Computed values

According to transition-state theory on r2SCAN+rVV10, MoO2Br2 adsorbed on a full inhibitor layer of aniline (bound by aniline → C6H6N* + ½ H2; 2.7 per nm²), less one molecule per cell, on bare W(110) (1.48 nm² cell, gas at 10 Pa) (remark: not checked against measurements; with estimated vibrations) has a log10 of the equilibrium fractional coverage by the intact molecule, ignoring reactions (400 °C) of 0.0.
At the rev-vdW-DF2//r2SCAN+rVV10 level, the reaction O-H* + HfCp(NMe2)3 → O-Hf(C5H5)(NMe2)2* + HNMe2 (HfCp(NMe2)3 = (cyclopentadienyl)tris(dimethylamido)hafnium) at a full inhibitor layer of 1-octanethiol (bound by OctSH + OH* → C8H17S* + H2O; 4.2 per nm²), less one molecule per cell, on a-HfO₂ slab with 6.7 surface OH per nm² (slab cell with a surface area of 1.19 nm²) (remark: not checked against measurements; a surface atom is drawn up, over an unknown barrier; one patch of a glass that a learned potential made; the top may be a constrained point on the way into the layer) shows a transition-state energy (relative to the separated reactants) of 1.50 eV and a shift of the transition-state energy by the inhibitor (inhibited less uninhibited surface, each at its best site) of 2.91 eV.
According to HSE06-D3(BJ)//r2SCAN+rVV10, the reaction O-H* + Ru(EtCp)2 → O-Ru(EtCp)* + EtCpH (Ru(EtCp)2 = bis(ethylcyclopentadienyl)ruthenium) on OH-terminated hexagonal La₂O₃(0001) at a coverage of 10.0 OH nm⁻² (slab cell with a surface area of 1.20 nm²) (remark: not checked against measurements; the slab has a lower form; the surface has many forms, and lower ones may exist) has a reaction energy (from the separated reactants to the adsorbed products) of 0.91 eV, a reaction energy (from the separated reactants to the separated products) of 1.68 eV and a desorption energy of the gaseous product of 0.76 eV.
According to transition-state theory on r2SCAN+rVV10, the reaction MoOCl4 → MoOCl4* (with its Mo=O added across a bond of the surface's Si, which opens) on alpha-cristobalite SiO₂(101) with 4.9 surface OCH₃ sites/nm² (in-plane cell area 1.63 nm², pressure of the gas 10 Pa) (remark: this method missed its lab check on sticking probabilities; the product can fall back, so it assumes a further step that takes 1 s; with estimated vibrations) has a log10 of the net rate per site in s⁻¹, ignoring competing reactions (150 °C) of -29.7, a log10 of the net rate per site in s⁻¹, ignoring competing reactions (250 °C) of -24.3, a log10 of the net rate per site in s⁻¹, ignoring competing reactions (350 °C) of -21.7 and a log10 of the net rate per site in s⁻¹, ignoring competing reactions (450 °C) of -20.7.
According to transition-state theory on optB88-vdW//r2SCAN+rVV10, the reaction Hf(MeCp)2Me2 → C14H19Hf* + H* (by C-H scission; Hf(MeCp)2Me2 = dimethylbis(methylcyclopentadienyl)hafnium) at a full inhibitor layer of butanethiol (bound by BuSH → C4H9S* + ½ H2; 6.1 per nm²), less one molecule per cell, on clean Cu(111) (in-plane cell area 1.48 nm², pressure of the gas 10 Pa) (remark: not checked against measurements; a product has no bond to the surface, and might desorb; an unconfirmed saddle; assumes that the H is carried off; with estimated vibrations) has a log10 of the net rate per site in s⁻¹, ignoring competing reactions (150 °C) of -25.8, a log10 of the net rate per site in s⁻¹, ignoring competing reactions (250 °C) of -21.0 and a log10 of the net rate per site in s⁻¹, ignoring competing reactions (350 °C) of -17.7.
At the transition-state theory on optB88-vdW//r2SCAN+rVV10 level, the reaction O-H* + MoCl5 → O-MoCl4* + HCl at a full inhibitor layer of trimethoxy(propyl)silane (bound by Si(nPr)(OMe)3 + H* → SiC5H13O2* + CH4O; 2.0 per nm²) on amorphous WO3 with 4.1 OH per nm² (a model of tungsten's native oxide) (1.46 nm² cell, gas at 10 Pa) (remark: not checked against measurements; a surface atom is drawn up, over an unknown barrier; one patch of a glass that a learned potential made; with estimated vibrations) shows a Arrhenius activation energy of desorption of the gaseous product (400 °C) of 0.65 eV and a log10 of the rate constant of desorption of the gaseous product in s⁻¹ (400 °C) of 9.9.
According to optB88-vdW//r2SCAN+rVV10, the reaction Hf(NMe2)4 → Hf(NMe2)3* + NMe2* (Hf(NMe2)4 = tetrakis(dimethylamido)hafnium) at a full inhibitor layer of phenol (bound by phenol → C6H5O* + ½ H2; 2.5 per nm²), less one molecule per cell, on clean Ru(0001) (slab cell with a surface area of 1.57 nm²) (remark: not checked against measurements; the inhibitors move aside, over an unknown barrier) has a transition-state energy (relative to the separated reactants) of -0.17 eV, an activation barrier (from the adsorbed state) of 1.03 eV, a shift of the transition-state energy by the inhibitor (inhibited less uninhibited surface, each at its best site) of 2.40 eV and a reaction energy (from the separated reactants to the adsorbed products) of -2.28 eV.
At the transition-state theory on rev-vdW-DF2//r2SCAN+rVV10 level, RuO4 adsorbed on a full inhibitor layer of acetic acid (bound by AcOH → C2H3O2* + ½ H2; 5.6 per nm²), less one molecule per cell, on TiN (100), bare (slab cell with a surface area of 1.78 nm²) (remark: not checked against measurements; its electronic state is in doubt; with estimated vibrations) shows a Arrhenius activation energy of molecular desorption (250 °C) of 4.26 eV, a log10 of the rate constant of molecular desorption in s⁻¹ (150 °C) of -33.0, a log10 of the rate constant of molecular desorption in s⁻¹ (250 °C) of -23.3 and a log10 of the rate constant of molecular desorption in s⁻¹ (350 °C) of -16.7.